cubic HfIrLiSi in F-43m, cubic by r2SCAN → ΔEf -0.9 eV atom⁻¹
tetragonal CuO4Ra2Sc in P4/mmm, tetragonal by r2SCAN → CBM effective mass 2.00 m_e
hexagonal As4FrIO6 in P6/mmm, hexagonal by r2SCAN+rVV10 → I quadrupolar coupling magnitude 44.6 MHz, I NQR frequency ν_NQR (highest line) 13.4 MHz
monoclinic Na2Np2PaSe6 in C2/m, monoclinic by r2SCAN+rVV10 → density of states effective mass for electrons 2.4 m_e, effective conduction band density of states (300 K) 9.6e+19 cm^-3, energy offset of the next same-spin conduction band 0.01 eV, mdh* 15 m_e, effective density of states in the valence band at room temperature 1.5e+21 cm^-3, separation of the two highest valence bands in the VBM spin channel 0.70 eV
monoclinic Pd4PtY in C2/m, monoclinic by r2SCAN → computed fundamental gap including spin–orbit effects 0.00 eV
tetragonal ClSbSr2 in I41/amd, tetragonal, 121Sb Mössbauer resonance by r2SCAN+rVV10 → Sb Mössbauer isomer shift with respect to InSb 1.44 mm/s, signed quadrupole coupling constant (QCC) of Sb 0.97 mm/s, antimony electric field gradient (Vzz) -2.21 ×10²¹ V/m², Sb-site field-gradient asymmetry parameter 0.00
monoclinic C12H6N2O2S2 in P21/c, monoclinic by r2SCAN+rVV10 → average Bader charge of C 0.25 e, average Bader charge of H 0.25 e, average Bader charge of O -1.24 e, average Bader charge of N -1.36 e, average Bader charge of S 0.37 e
orthorhombic NdSeTe2 in Cmcm, orthorhombic by r2SCAN+rVV10 → single-crystal elastic constant C11 116 GPa, single-crystal elastic constant C12 10.7 GPa, single-crystal elastic constant C13 74.9 GPa, single-crystal elastic constant C22 64.0 GPa, single-crystal elastic constant C23 9.9 GPa, single-crystal elastic constant C33 119 GPa
monoclinic Cl8Fe2LiRb in C2/m, monoclinic by r2SCAN+U+rVV10 → density of states effective mass for electrons 16 m_e, effective conduction band density of states (300 K) 1.6e+21 cm^-3, energy offset of the next same-spin conduction band 0.00 eV, mh 4.3 m_e, mdh* 5.2 m_e, effective density of states in the valence band at room temperature 3e+20 cm^-3
orthorhombic BrF2U in Cmcm, orthorhombic by r2SCAN+U → bromine electric field gradient (Vzz) 13.8 ×10²¹ V/m², Br-site field-gradient asymmetry parameter 0.92, Br quadrupolar coupling magnitude 103 MHz, Br NQR frequency ν_NQR (highest line) 58.3 MHz, fluorine electric field gradient (Vzz) -3.57 ×10²¹ V/m², F-site field-gradient asymmetry parameter 0.17
AgBiVO5 in C2/c by r2SCAN → shortest V–O bond length 1.71 Å, shortest Bi–O bond length 2.12 Å, shortest Ag–O bond length 2.23 Å
monoclinic C5H6N4OS in C2/c, monoclinic by r2SCAN+rVV10 → splitting of the top two valence bands 0.00 eV